Calculated properties

Within r2SCAN, a (0 0 1)-oriented L-Mg2NF surface (10.0 Å thin film) is found to have a specific surface energy of 0.99 J/m^2.
Within SOGGA, Sn substituting for Pt (next to 2 Cu and 10 Pt) in Pt7Cu (Fm-3m) (1 in 28) (remark: doubtful: it includes the strain energy of another functional's geometry) is found to have a substitution energy E_sub of -1.23 eV.
Within HSE06, neutral v_{Zn} in vanadium zinc nitride V3Zn2N (No. 213) (pure-element reservoirs, 24-atom supercell) (remark: doubtful: it includes the strain energy of another functional's geometry) is found to have an E_f of 2.18 eV.
Y5LaAs3P3 (No. 8) was studied in PET-MAD-S 1.6 (machine-learned potential), where its Voigt–Reuss–Hill shear modulus equals 55.03 GPa, its aggregate Young's modulus Y (VRH) equals 133.1 GPa, its highest Γ-point phonon frequency of the simulation cell equals 272.3 cm⁻¹, its alloy formation enthalpy from the C2/m parent compounds LaY5As6 and LaY5P6 equals 0.804 meV atom⁻¹, its Poisson's ratio νH in the Hill approximation equals 0.209 and its polycrystalline P-wave velocity equals 5.432 km s⁻¹.
Ag2Cd3HgAl2S8 (Pm) was studied in HSE06, where its hole effective mass mh* harmonically averaged over directions equals 0.487 m0 and its alloy formation enthalpy from the Ama2 parent compounds AgCd2AlS4 and AgHg2AlS4 equals -1.905 meV atom⁻¹.
I_{S} (next to 1 S) in barium palladium sulfide BaPd2S4 (No. 11) (sublattice concentration 1/16) was studied in PBEsol, where its calculated gap between the highest occupied and lowest unoccupied levels equals 0.000 eV.
Within HSE06, neutral In_{Ti} (next to 2 Hf, 4 In and 6 Ti) in Hf-Ti-In compound Hf2Ti4In3 (No. 12) (supercell of 27 atoms) is found to have a D(E) averaged from about 0.4 eV below to about 0.4 eV above EF of 0.491 states/eV per atom.
InGa2P3 (P-4m2) was studied in PBEsol, where its calculated widest DOS gap near the Fermi level EF equals 1.152 eV and its calculated gap between the highest occupied and lowest unoccupied levels equals 1.152 eV.